Simulation summary

LDA predicts that Pd7Pb (Fm-3m, #225) (at 4 GPa) has a calculated electronic band gap of 0.00 eV.